According to LDA, Sc4CdAg in Cmmm (remark: doubtful: it includes the strain energy of another functional's geometry) has an enthalpy of mixing ΔH_mix from the I4/mmm end members Sc2Cd and Sc2Ag of 14.20 meV atom⁻¹. According to r²SCAN-L, Sc8CdAg3 in C2/m (remark: doubtful: it includes the strain energy of another functional's geometry) has an enthalpy of mixing ΔH_mix from the I4/mmm end members Sc2Cd and Sc2Ag of 8.062 meV atom⁻¹.